First-principles data

When the Ru(0001) surface with adsorbed 1,3-cyclohexadiene (1.02 nm² cell, chd: 1,3-cyclohexadiene) is calculated with rev-vdW-DF2 (remark: not checked against measurements), the coverage-averaged adsorption energy at 2.0/nm², per adsorbate, negative when stable is -2.27 eV and the coverage-averaged adsorption energy at 2.9/nm², per adsorbate, negative when stable is -2.11 eV.
When CO on Rh(111) (A = 1.01 nm²) is calculated with optB88-vdW//rev-vdW-DF2, the coverage-averaged adsorption energy at 12.9/nm², per adsorbate, negative when stable is -1.70 eV and the coverage-averaged adsorption energy at 15.9/nm², per adsorbate, negative when stable is -1.32 eV.